Calculated properties

Calculations on a Ga atom (bonded to 4 O; 2.86 Å from the defect) at interstitial H (charge -1; as a hydroxyl; nearest metals Ga at 2.4 Å, In at 2.8 Å, In at 2.8 Å, Ga at 2.9 Å and Zn at 2.9 Å) in InGaZnO$_4$ (amorphous, low density, 5.53 g/cm³) with DFT (r2SCAN) (remark: not checked against measurements; a learned potential made the glass; it may ionize in a larger cell; metals trap two of the electrons, and in HSE06 such forms are almost never as stable as charge +1; includes a lasting rearrangement of the glass; without the cell's charged background, about 0.2 eV higher per unit of positive charge; with the core hole its sign may differ) yield an initial-state Ga 1s core-level binding energy shift relative to the Ga average in the defect-free film of -0.46 eV and an initial-state gallium 1s core-electron binding energy minus that of the same atom without the defect of -0.24 eV.